Formula; Symmetry; Case; measured; Functional; Remark; Result
trigonal MoCrN₂; P3m1, #156; -; -; MACE-MPA-0 (machine-learned potential); -; bulk modulus B 365 GPa
MnP-type PdSi; Pnma; (001) surface, 15.4 Å film; -; PBEsol; -; vacuum work function 4.70 eV
Nb (columbium); -; (001) slab, 6.6 Å thick; Nb (Im-3m): mean surface energy 2.1 J/m² (high temperature, near melting point); SevenNet-0 (machine-learned potential); -; specific surface energy 2.62 J/m^2
monoclinic SnSi₂O₆; C2, #5; -; -; PBEsol; -; atomic volume 14.1 Å3/atom
monoclinic GaN (gallium mononitride); C2/m, #12; -; GaN (wurtzite, P63mc): density 6.15 g/cm³ (300 K); r2SCAN; -; "lattice constant a 5.476 Å; length of lattice vector b 3.160 Å; lattice constant c 5.839 Å; calculated density 5.796 g cm⁻³; mean NN distance 1.755 Å; average distance between N and its 4 nearest neighbours 1.871 Å"
orthorhombic NiPtCu₄Fe₂; Amm2, #38; -; -; PET-OMat-S (machine-learned potential); -; bulk modulus B 158 GPa
InGaNSb; R3m; -; -; r2SCAN; -; atomic volume 21.7 Å3/atom
orthorhombic ThGe₂ (thorium digermanide); Cmmm, #65; substitutional Ba on the Th site, 10% Ba doping; -; PBEsol; -; density of states within about 0.4 eV of the Fermi energy 0.433 states/eV per atom
monoclinic GaAl₃Be₂O₈; Pm, #6; substitutional Ge on the Al site (site 2 of 3), on 1 of 9 sublattice sites; -; r²SCAN+D3(BJ)-ATM; doubtful: it includes the strain energy of another functional's geometry; substitution energy 6.36 eV
monoclinic ordered Mg₀.₅Zn₀.₅O; C2/m, #12; substitutional Ga on the Zn site (site 1 of 2), on 1 of 9 sublattice sites; -; PBE; -; substitution energy 0.94 eV
trigonal Rh₃Si₂(0001); P3̄m1, #164; 5.0 Å thick; -; revPBE; doubtful: it includes the strain energy of another functional's geometry; specific surface energy 1.58 J/m^2
tetragonal BPS₄ (boron thiophosphate); I4̄, #82; -; -; PW91; doubtful: it includes the strain energy of another functional's geometry; E_form -0.28 eV atom⁻¹
tetragonal SnScSe₂I; I4̄m2, #119; substitutional In on the Sn site, on 1 of 5 sublattice sites; -; PBE; -; "lattice constant a 4.489 Å; lattice constant c 16.83 Å; mean dopant–neighbour distance over the 6 closest atoms 3.073 Å; ΔV_atom/V_atom -0.881 %"
cubic ordered AuAl₁.₂₅Ga₀.₇₅; P4̄3m, #215; -; -; MACE-MPA-0 (machine-learned potential); -; "shear modulus (VRH average) 30.76 GPa; modulus of elasticity (Hill average) 82.94 GPa; frequency of the highest optical mode at Γ in the computed cell 285.6 cm-1; ΔH_mix relative to AuAl₂ (Fm3̄m) and AuGa₂ (Fm3̄m) 10.11 meV/atom; Poisson's ratio from the Hill-averaged bulk and shear moduli 0.348; polycrystalline P-wave velocity 3.992 km/s"
MgW; Cmmm; (100) surface, 11.8 Å film; -; PBE; -; "mean NN distance 2.702 Å; vertical distance between the film's topmost and bottommost nuclei 10.51 Å; minimum atomic pair distance r_min 2.578 Å"
GaAl2PAs2; P3m1; (11-20) surface, 7.9 Å film; -; PBE+D3(BJ); -; VBM depth below vacuum 5.32 eV
orthorhombic ordered GaAs₀.₈Sb₀.₂; Imm2, #44; -; -; PBE; doubtful: the gap is so narrow that the bands may be crossed or inverted; calculated lowest direct band-gap energy E_dir 0.021 eV
monoclinic Ni₅Pt₂IrSi₈; Pm, #6; neutral Pt on the Ni site (site 2 of 5), 32-atom supercell, referenced to the pure elements; -; r2SCAN; -; E_form -0.42 eV
CoNiGe2; Pmn21; (100) surface, 3.4 Å film; -; PBE; -; specific surface energy 1.27 J/m^2
tetragonal ZnNaAs; P4/nmm, #129; -; -; PBEsol; -; "calculated largest energy gap near the Fermi level 0.417 eV; calculated energy gap between occupied and unoccupied states 0.417 eV"
delafossite YCuO2; R-3m; (11-20) surface, 3.5 Å film; -; revPBE; -; VBM depth below vacuum 4.53 eV
orthorhombic Mo₂WTaSe₈; Pmm2, #25; neutral Ta on the Mo site (site 2 of 2), 24-atom supercell, referenced to the pure elements; -; optB88-vdW; doubtful: it includes the strain energy of another functional's geometry; E_form -0.27 eV
tetragonal WAg₄O₄(001); I4/mmm, #139; 9.7 Å thick; -; PBEsol; -; calculated E_gap 1.40 eV
monoclinic AgNb₃; P2/m, #10; -; -; r²SCAN+D3(BJ); -; density of states within about 0.4 eV of the Fermi energy 0.780 states/eV per atom